DFT results

CCCCC adsorbed on the Al/Sc termination of Al3Sc(111)
functional: rev-vdW-DF2
shortest bond from adsorbate C to surface Al: 2.08 Å
shortest bond from adsorbate C to surface Sc: 2.27 Å
longest C-C bond length within the adsorbate: 1.37 Å

CH3CCHC(CH2)O adsorbed on θ-CuAl2(001) with Al termination
functional: rev-vdW-DF2
shortest bond from adsorbate C to surface Al: 2.01 Å
shortest bond from adsorbate O to surface Al: 2.04 Å
longest C-C bond length within the adsorbate: 1.54 Å
C-O bond length within the adsorbate: 1.35 Å

Ru(acac)2(CO)2 adsorbed on Al-terminated RuAl(100) precovered with 1.9 acac per nm², 1.61 nm² cell, acac: acetylacetonate
functional: rev-vdW-DF2
shortest bond from adsorbate C to surface Al: 2.19 Å
shortest bond from adsorbate O to surface Al: 1.83 Å
longest C-C bond length within the adsorbate: 1.51 Å
longest Ru-O bond length within the adsorbate: 2.26 Å
longest C-O bond length within the adsorbate: 1.43 Å
longest Ru-C bond length within the adsorbate: 1.94 Å